Calculated properties

We ran HSE06 on V_O near the a-ZrO$_{2}$/a-SiO$_{2}$ interface (d = 2.7 Å from interface 2 into a-SiO$_{2}$, local coordination 2 × Si) (remark: one site in one model) and found that its total spin magnetization in charge state 0 is 0.00 μB and its shortest Si–Si internuclear distance across the vacancy with defect charge q = 0 is 2.47 angstrom.
When an O atom (bonded to 1 Ga and 2 Zn; 2.79 Å from the defect) at an O vacancy holding one H (charge +1; as H on metal; the missing O was bonded to 1 In, 1 Ga and 1 Zn; nearest metals Ga at 2.1 Å, Zn at 2.1 Å, In at 2.7 Å, Ga at 2.7 Å and Zn at 3.1 Å) in a-InGaZnO (In:Ga:Zn = 1:4:1) is calculated with r2SCAN (remark: such values missed their lab check; a learned potential made the glass), the oxygen-17 quadrupolar coupling C_Q is 3.24 MHz and the asymmetry parameter η of the electric field gradient tensor is 0.78.
We ran transition-state theory on rev-vdW-DF2//r2SCAN+rVV10 on the etch step CHF3(g) → CHF2 (on 1 O and 1 Ti) + F (on 1 Ti) (CHF3 breaking its C-F bond) on clean TiO$_{2}$-terminated (001) surface of tetragonal SrTiO$_{3}$ (in-plane supercell area: 1.21 nm2) (remark: not checked against measurements) and found that its common logarithm of the reaction frequency per free site in s⁻¹ at 25 °C, gas supplied at 1 Torr is -13.4, its common logarithm of the reaction frequency per free site in s⁻¹ at 250 °C, gas supplied at 1 Torr is -7.1, its common logarithm of the reaction frequency per free site in s⁻¹ at 600 °C, gas supplied at 1 Torr is -3.6, its lg(k/s⁻¹) at 25 °C, reactant already adsorbed is -9.0, its lg(k/s⁻¹) at 250 °C, reactant already adsorbed is 0.1 and its lg(k/s⁻¹) at 600 °C, reactant already adsorbed is 5.0.
When O on Si's site in diamond cubic Si (Fd-3m) (net spin 1 μB at charge +1 and 0 μB at charge 0) is calculated with DD-r2SCAN (remark: it has rearranged away from the named sites; a lower electronic state was found; from an extrapolated curve; such barriers missed their lab check, and real ones can be far lower), the non-radiative hole-capture barrier by Marcus theory, starting from charge state 0 is 0.06 eV.
When GaN(10-10), with one OH on each top Ga and one H on each top N, after adsorbing 6.1 HCl per nm² (0.99 nm² cell) is calculated with r2SCAN+rVV10 (remark: a rebuilt layer, which a real surface needn't reach; from a provisional projection), the mean H-N ICOHP for added H bonded to 1 N is -9.22 eV and the mean H-N bond order (ICOBI) for added H bonded to 1 N is 0.82.
When gaseous Nb(iPr)Cl4 (name: tetrachloro(isopropyl)niobium) is calculated with ωB97M-V without VV10//ωB97X-D3(BJ) (remark: not checked against measurements), the isotropic static electronic polarizability is 21.3 Å³.
When interstitial hydrogen in low-density amorphous InGaZnO$_{4}$ (5.24 g/cm³) (number of atoms: 168, sample index: 2) is calculated with HSE06 (relaxed in HSE06) + transition-state theory with r2SCAN prefactors (remark: a learned potential made the glass; the activation energy is too high, to judge by measurements), the lg(D / cm² s⁻¹) at 100 °C for q = +1 is -14.7, the lg(D / cm² s⁻¹) at 200 °C for q = +1 is -12.1, the lg(D / cm² s⁻¹) at 300 °C for q = +1 is -10.5 and the lg(D / cm² s⁻¹) at 400 °C for q = +1 is -9.3.
We ran r2SCAN+SOC on monoclinic CoGe (C2/m) (remark: not checked against measurements) and found that its (ρλ)_xx along a, constant mean free path is 33.8 ×10⁻¹⁶ Ω m², its ρ·λ figure of merit along b (yy, constant mean free path) is 6.05 ×10⁻¹⁶ Ω m², its ρ·λ along zz, constant mean free path is 18.6 ×10⁻¹⁶ Ω m², its ρλ product (constant mean free path), xz is 0.586 ×10⁻¹⁶ Ω m² and its orientation-averaged ρ₀λ figure of merit in the constant-mean-free-path approximation is 12.1 ×10⁻¹⁶ Ω m².
When the gas-phase ion-pair formation e⁻ + Hf(OMe)4(PMe3) → Hf(OMe)3(PMe3)⁺ + OCH3⁻ + e⁻ is calculated with r2SCAN-D4//ωB97X-D3(BJ) (remark: not checked against measurements), the thermochemical onset at 0 K is 7.31 eV.
We ran HSE06 on an Y dopant on a Zr site adjacent to a La dopant on a Hf site in ordered Hf$_{0.5}$Zr$_{0.5}$O$_{2}$ (Pc) (polar orthorhombic phase, Hf and Zr in alternate (001) planes, charge -1, spin 1/2, about C1 symmetry, nucleus: O with 1 Hf at 2.02 Å, 1 Zr at 2.15 Å, 1 O at 2.28 Å and 1 La at 2.53 Å, 2.28 Å from the atom with the most spin) (remark: this charge is never the stable one; the defect's images may have set the spin's place) and found that its ¹⁷O HFC principal value A$_{ii}$ (lowest in magnitude) is 16.7 MHz, its ¹⁷O principal hyperfine coupling constant (middle by magnitude) is 17.9 MHz, its ¹⁷O A-tensor eigenvalue of largest magnitude is -178 MHz and its core-polarization contribution to the ¹⁷O isotropic hyperfine coupling constant is 56.2 MHz.
We ran r2SCAN ΔSCF on r2SCAN+rVV10 geometries on an N atom (bonded to 2 C and Hf, and to Ga of the surface; one of 2 alike) of intact adsorbed Hf(NMe2)4 on bare GaAs(110) (coverage 0.74 per nm²) (remark: its lab check passed, but had no case like this) and found that its binding energy E$_{b}$ of the nitrogen 1s level with respect to the vacuum level of the surface without adsorbates (calibrated to one measured line) is 403.73 eV.
When an O atom (bonded to 1 Ga and 2 Zn at 1.81 to 1.99 Å) in amorphous gallium-zinc oxide (1:5 Ga:Zn) (sample 7, generated by quenching, no defect introduced) is calculated with r2SCAN with semicore states (remark: such values missed their lab check; a learned potential made the glass), the oxygen-17 quadrupolar coupling C_Q is 3.88 MHz.
We ran rev-vdW-DF2 on Si in place of one Ta atom 3.3 Å below the N-terminated ε-TaN(10-11) surface and found that its shortest d(Si–Ta) is 2.52 angstrom.
We ran r2SCAN+rVV10//rev-vdW-DF2 on the surface reaction HCOOH_ads → COOH_ads + H_ads on Ir(111) with 7.8 × 10¹⁴ cm⁻² of preadsorbed Cl (periodic surface cell of 1.03 square nanometres) (remark: not checked against measurements; the layer rearranges into a higher form than its reference, and a lower one may exist; the search may have missed a lower arrangement of the layer) and found that its surface reaction energy ΔE, each adsorbate in its own cell is -0.44 eV.
When a Si dopant on an Al site adjacent to an O dopant on a N site in AlN (charge -1, spin 1/2, about Cs symmetry, nucleus: Si with 3 N at 1.83 to 1.96 Å, part of the defect and with the most spin) is calculated with PBEsol on HSE06 geometries, the Voronoi spin population of the atom is 0.250 electrons.
When a Ga atom (bonded to 4 O; 3.55 Å from the defect) at an O vacancy holding one H (charge -1; as H on metal; the missing O was bonded to 2 In and 1 Ga; nearest metals Ga at 1.5 Å, In at 2.0 Å, In at 2.6 Å, In at 3.2 Å and Ga at 3.2 Å) in amorphous indium-gallium oxide (2:1 In:Ga) is calculated with LAK on r2SCAN geometries (remark: such values missed their lab check; a learned potential made the glass; it may ionize in a larger cell; metals trap two of the electrons, and in HSE06 such forms are almost never as stable as charge +1), the ⁷¹Ga quadrupole coupling C_Q (eQV_zz/h) is 16.8 MHz.
When thermal ALD of NiSi on Ni/Si-terminated NiSi(010) (axes b < a < c) from Ni(CH2CHCH2)Cp, then SiH3Cl (doses: 10 Pa for 2 s then 100 Pa for 10 s, with 5 s purges) is calculated with a mean-field microkinetic model on r2SCAN+rVV10//rev-vdW-DF2 (worse than guessing on published processes) (remark: this model missed its lab check; growth from the precursor alone may be false; the precursor already loosens a ligand as it lands; the model has no sink for the precursor's carbon, so any that stays limits growth; some by-products' volatility is assumed; saturation is unsure, as dense layers rebuild the surface; no growth of NiSi, with solid SiC favoured; that may be false, as this functional puts deposition too far uphill; a gap in growth may be false, as a full layer can jam in the model), the net Ni gain per ALD cycle at a substrate temperature of 200 °C is 0.028 atoms/nm², the net Si gain per ALD cycle at a substrate temperature of 200 °C is 0.055 atoms/nm², the net Ni gain per ALD cycle at a substrate temperature of 400 °C is 0.00 atoms/nm² and the net Si gain per ALD cycle at a substrate temperature of 400 °C is 0.00 atoms/nm².
When the reaction Ta((CH3)3CN)* → Ta* + (CH3)3CN* on Al-terminated Al3Ta(110) precovered with 17.2 Al per nm² (periodic surface cell of 1.4 square nanometres) is calculated with harmonic transition-state theory on optB88-vdW//rev-vdW-DF2 (remark: the same calculation in rev-vdW-DF2 missed its lab check on clean surfaces' barriers; the surface itself rearranges; the layer rearranges into a higher form than its reference, and a lower one may exist; an adsorbed state may be short-lived; the barrier may be far too high, as the path may not begin at the reactant's lowest pose; a lower path, on which other bonds change too, may exist; only an estimate, as no saddle converged), the decadic logarithm of the forward rate coefficient in s⁻¹ at 200 °C is -14.2, the decadic logarithm of the forward rate coefficient in s⁻¹ at 300 °C is -9.3 and the decadic logarithm of the forward rate coefficient in s⁻¹ at 400 °C is -5.8.
We ran HSE06 on interstitial K adjacent to a C dopant on an O site in alpha-quartz SiO$_{2}$ (P3$_{2}$21) (ground-state structure at each charge state q) (remark: not checked against measurements) and found that its charge-state transition level (+/0) referenced to the VBM is 3.50 eV.
When an O atom (neighbours Zn at 1.93 Å (which has 4 O), Ga at 2.01 Å (5 O), Ga at 2.09 Å (5 O), In at 2.16 Å (5 O); 2.53 Å from the defect) at an O vacancy holding one H (charge +1; as H on metal; the missing O was bonded to 2 In, 1 Ga and 1 Zn; nearest metals Ga at 2.1 Å, In at 2.2 Å, Zn at 2.3 Å, In at 2.9 Å and Ga at 3.5 Å) in amorphous In-Ga-Zn oxide (In:Ga:Zn = 2:3:1) is calculated with HSE06 ΔSCF on r2SCAN geometries (remark: not checked against measurements; a learned potential made the glass; without the cell's charged background, about 0.2 eV higher per unit of positive charge), the O 1s core-level binding energy shift relative to the O average in the defect-free film is 0.30 eV.
We ran HISS on an O vacancy with added N near the interface of orthorhombic HfO$_{2}$(100) on amorphous SiO$_{2}$ (located 0.7 Å inside the orthorhombic HfO$_{2}$ layer from interface 1) (remark: one site in one model; a metastable level in HSE06; the defect moves or rebonds away from this site; includes a wider rearrangement of the stack; a nearby site is lower; a lower state of another sort isn't counted; the same calculation in HSE06 missed its lab check) and found that its (+4/+3) charge transition level above the VBM of orthorhombic HfO$_{2}$ is 2.01 eV.
We ran ωB97X-D3(BJ) on the transition state of the gas-phase oxidative addition Ru(Me-amd)2(CO) + Si2H6 → Ru(Me-amd)2(SiH3)2(CO) (singlet path; Me-amd: N,N'-dimethylacetamidinate) and found that its breaking Si–Si bond length is 2.35 angstrom, its Mayer bond-order index for the dissociating Si-Si bond is 0.90, its d(Ru-Si), shorter forming bond is 2.96 angstrom, its Ru-Si Mayer bond order of the shorter forming bond is 0.11, its length of the longer forming Ru–Si bond is 3.12 angstrom and its longer forming Ru-Si bond, Mayer bond order is 0.07.
We ran HSE06 on r2SCAN geometries on a Ga atom (bonded to 5 O; 3.54 Å from the defect) at interstitial H (charge -1; as H on metal; nearest metals Ga at 1.6 Å, Ga at 3.3 Å, Ga at 3.4 Å, Ga at 3.5 Å and Ga at 3.5 Å) in amorphous Ga-Zn oxide (Ga:Zn = 2:1) (remark: such values missed their lab check; a learned potential made the glass; usually not the lowest form at this charge) and found that its ⁷¹Ga quadrupole coupling C_Q (eQV_zz/h) is -18.1 MHz.
We ran r2SCAN molecular dynamics on the recoil ejection of Cl from the surface of (100)-oriented molybdenum with 1.3 × 10¹⁴ chlorine atoms/cm² added to its bare surface (outermost surface Cl, 2-fold coordinated to Mo, one run after a 4.892 eV kick straight out along the normal, lateral cell area 0.79 nm², 0 K) (remark: the fragment may still share charge with the slab where its flight was stopped) and found that its instantaneous restoring force experienced by Cl at time 10.19 fs is 2.02 eV/Å, its instantaneous restoring force experienced by Cl at time 22.19 fs is 1.94 eV/Å, its instantaneous restoring force experienced by Cl at time 36.3 fs is 1.45 eV/Å, its instantaneous restoring force experienced by Cl at time 50.09 fs is 1.04 eV/Å and its instantaneous restoring force experienced by Cl at time 69.33 fs is 0.59 eV/Å.